Crystal; Symmetry; Case; Functional; Remark; Result
gas-phase dissociative ionization e⁻ + SiMe3Et → SiMe3 + C2H5⁺ + 2 e⁻; -; -; ωB97M-V//ωB97X-D3(BJ); not checked against measurements; thermodynamic threshold energy at 0 K 11.83 eV
(0001) face of beta-Si3N4 carrying 6.0 NH2 sites and 6.0 NH sites per nm²; -; "band of the twist of NH2 bonded to Hf and Si (mixed with the wag of NH2 bonded to Hf and Si; 2 modes per cell) at the reacting site before the step N-HfCl3* + NH3 → N-HfCl2(NH2)* + HCl (earlier: HfCl4 binds at N-H and loses Cl as HCl), supercell cross-section 1.5 nm²"; GGA-PBEsol; not checked against measurements; infrared intensity per cell for polarization perpendicular to the surface 32 km/mol
HfSiO4; I41/amd; Y on Hf's site next to interstitial H, charge 0, C1 symmetry, local vibrational mode: the 2nd highest of 4, a bend or wag of H across its bond to O; RPBE at r2SCAN's lattice; -; harmonic frequency ω 1173 1/cm
SiCl3I(ads) → SiCl3(ads) + I(ads) on Si-terminated CoSi2(111); -; -; harmonic transition-state theory on rev-vdW-DF2; this method missed its lab check on barriers; "decadic logarithm of the forward rate coefficient in s⁻¹ at 200 °C 7.7; decadic logarithm of the forward rate coefficient in s⁻¹ at 300 °C 8.6; decadic logarithm of the forward rate coefficient in s⁻¹ at 400 °C 9.2; log10 k_b (s⁻¹ per site, unit coverages) at 300 °C -3.7; log10 γ at 300 °C, γ = reaction probability per gas-surface collision -4.3"
bare TiN(100) slab; -; "reaction Mo(NtBu)2(NMe2)2 → Mo(NtBu)2(NMe2)* + NMe2* (Mo(NtBu)2(NMe2)2 = bis(tert-butylimido)bis(dimethylamido)molybdenum) at a full inhibitor layer of aniline (bound by aniline → C6H6N* + ½ H2; 4.5 per nm²), simulation cell cross-section 1.78 nm²"; optB88-vdW//r2SCAN+rVV10; "not checked against measurements; from a constrained structure, not a true saddle"; "saddle-point energy relative to the isolated reactants 4.58 eV; TS energy on the inhibited surface relative to that on the uninhibited surface, each at its best site 7.20 eV"
aqueous-phase reaction between CH3C(O)OOH and SiHF2(SiH3) forming CH3COOH and SiF2(OH)(SiH3); -; non-ionized species at 1 mol·L⁻¹ in pure water, solvent not modeled explicitly; LC-ωPBE-D3(BJ)/SMD//B3LYP-D4; checked against only a few measurements; reaction Gibbs energy Δ_rG at 25 °C -459.6 kJ mol⁻¹
gas-phase reaction La(hmds)3 → La(hmds)2 + hmds; -; hmds: bis(trimethylsilyl)amido; a collision-limit estimate on PBE0-D3(BJ); not checked against measurements; "log10 of the upper-bound first-order rate constant (s⁻¹) in the high-pressure limit at 200 °C -30.6; log10 of the upper-bound first-order rate constant (s⁻¹) in the high-pressure limit at 300 °C -21.3; log10 of the upper-bound first-order rate constant (s⁻¹) in the high-pressure limit at 400 °C -14.7"
polar orthorhombic (Pca21) HfO2 with Lu on 6.25% of the cation sites and Ta on 6.25% of the cation sites; -; stress-free, one quasi-random Hf28Lu2Ta2O64 cell, uniform polarization reversal with the polar and spacer layers swapping roles; DFT-LDA; not checked against measurements; "energy offset of the reversed-polarization state from the starting state, without dopant migration -1.1 meV per formula unit; P_s = ΔP/2 along the c axis 56.8 μC/cm²"
amorphous Al2O3 with 7.2 OH/nm²; -; "reaction tBuCOOH → O2CtBu* + H* (by O-H scission; tBuCOOH = pivalic acid), simulation cell cross-section 1.11 nm²"; r2SCAN+rVV10; "this method missed its lab check on barriers; one patch of a glass that a learned potential made; the slab has a lower form"; saddle-point energy relative to the isolated reactants -1.27 eV
adsorbate-free Ag(111) surface; -; ordered monolayer of the carboxylic acid C13H26O2 (R-COOH → RCOO* + ½ H2, R = dodecyl); r2SCAN+rVV10 on rev-vdW-DF2 geometries; "not checked against measurements; a small difference, which magnifies errors"; "differential reaction energy per molecule from 3.97 to 4.63 molecules/nm² (negative = favorable) -1.3 eV; differential reaction energy per molecule from 4.63 to 5.56 molecules/nm² (negative = favorable) -1.9 eV"
N on the O sublattice at the 180° domain boundary on (010) in polar orthorhombic HfO2 (Pca2_1, No. 29); -; with the tetragonal pattern kept and the polar layers in register, at -1% biaxial strain across the polar axis, charge -1, defect at (0.25, 0.75, 0.25) of the non-polar parent's cell, 3-fold O site, one defect per 53 Å² of wall; r2SCAN on r2SCAN+rVV10 geometries; "not checked against measurements; the wall slides freely from some places; the wall is held partway through a step, so it depends on the defects' spacing; uncorrected for its images' field, which can attract the wall"; defect–wall interaction energy, with attraction counted as positive 0.209 eV
formation of Al(CH3CH)(C2H5)2 and H2O from Al(C2H5)3 and OH via gas-phase abstraction; -; -; PW6B95-D3(BJ)//ωB97X-D3(BJ); -; heat of reaction ΔH at 298 K -105.0 kJ mol⁻¹